First-principles data

In3GaO6 (R-3) / DFT-HSE06 / magnetic moment 0.0 μB/atom
2H-CdI2 / r2SCAN+rVV10 / magnetic moment 0.0 μB/atom
La2ReO5 (I4/m) / DFT-r2SCAN / magnetic moment 0.0 μB/atom
orthorhombic PtGeS (Pca2_1, #29) / DFT-r2SCAN / magnetic moment 0.0 μB/atom